Si₅CGe₄ (No. 1), As substituting for Ge (site 4 of 4), 1 in 12
functional: GFN1-xTB (tight binding)
remark: doubtful: this method may have relaxed the cell to another structure than the given one
density of states within about 0.4 eV of the Fermi energy: 0.130 states/eV per atom

Pd₂Se₃ (No. 63), 2D slab, 3 layers
functional: LDA
conduction band minimum below the vacuum level: 4.72 eV

Mn₉SiGe₂ (No. 164)
functional: HSE06
remark: doubtful: the cell isn't fully relaxed
calculated E_gap: 0.00 eV

Nb₅AlSn₂ (No. 15), Hf substituting for Nb (15-fold site), 1 in 20
functional: r2SCAN
mean dopant–neighbour distance over the 15 closest atoms: 3.154 Å
per-atom volume change ΔV/V_0: 0.742 %

(1 0 0)-oriented YTaGe surface (No. 129), 10.0 Å film
functional: vdW-DF3-opt1
density of states within about 0.2 eV of the Fermi energy: 0.957 states/eV per atom

SrZrTeO6 (P312), Ta substituting for Zr, 1 in 6
functional: HSE06
calculated largest energy gap near the Fermi level: 3.856 eV
calculated E_LUMO − E_HOMO: 0.000 eV

Sr₄Ga₃Ge (No. 25), neutral Ga-site vacancy (site 2 of 3), 32-atom cell
functional: HSE06
density of states within about 0.4 eV of the Fermi energy: 0.538 states/eV per atom

Ni₃Co₂Pt (No. 6)
functional: PET-OMat-S (machine-learned potential)
Hill-averaged shear modulus G_H: 91.63 GPa
aggregate Young's modulus Y (VRH): 236.7 GPa
maximum zone-centre phonon frequency ω_max of the modelled cell: 268.8 1/cm
NiPt–NiCo mixing energy (P2/m endmembers as reference): 3.758 meV atom⁻¹
Poisson's ratio ν_H in the Hill approximation: 0.291
longitudinal wave speed c_L in a polycrystal: 5.199 km s⁻¹

(1 0 0)-oriented Ag₄In₅ surface (No. 12), 5.0 Å film
functional: PET-OMat-S (machine-learned potential)
surface energy σ: 0.52 J m⁻²

CaPtP (No. 164)
functional: HSE06
remark: doubtful
density of states within about 0.4 eV of the Fermi energy: 0.455 states/eV per atom

(1 0 1)-oriented Sr₂SbBr surface (No. 141), 11.6 Å film
functional: r2SCAN+SOC
conduction band minimum below the vacuum level: 1.45 eV

(11-20)-oriented Nb₃TiC₂Ge₂ surface (No. 156), 7.9 Å film
functional: PBEsol
work function: 3.91 eV

GaAlBAs3 (Imm2), (100) surface, 11.3 Å film
functional: LDA
remark: doubtful: it includes the strain energy of another functional's geometry
surface energy σ: 0.83 J m⁻²

TiS (No. 194), Pt substituting for Ti, 1 in 18
functional: r2SCAN+rVV10
density of states within about 0.4 eV of the Fermi energy: 0.641 states/eV per atom

Be4Si4SbNAs6 (P1)
functional: r2SCAN
onset of the high-absorption region (α ≥ 10/μm): 2.663 eV
R at 589 nm: 32.63 %
refractive index at a wavelength of 589 nm: 3.651
extinction coefficient at 589 nm: 0.213
refractive index at a wavelength of 193 nm: 1.767
extinction coefficient at 193 nm: 2.746

PdSnSe₃ (No. 12), neutral Pd-site vacancy, 30-atom cell
functional: PBEsol
M_tot per cell: 0.000 μ_B
maximum spin magnetic moment on a single atom: 0.000 μ_B